DFT results

1. orthorhombic B3CoMo3 [Cmcm]: r2SCAN modulus of elasticity in shear 208 GPa, Young's modulus 516 GPa
2. monoclinic O9P3Sb [Cc]: r2SCAN modulus of elasticity in shear 21 GPa, Young's modulus 55 GPa